compound, symmetry, system, method, CBM depth below vacuum [eV]
K2Y4Cu4Se9, C2/m, "(001) surface, ending in Se over Y, Se and Cu, from the bulk band edges", DFT-r2SCAN, 3.56
monoclinic C7H3NO4Pb(10-1) surface, "P21/c, #14", "outermost layer H (out of OH2), subsurface O (out of CO), CH, C, O, half a plane of Pb2C4, O, C (out of CO), C, OH (out of OH2) and N, from the bulk band edges", DFT-HSE06, 2.72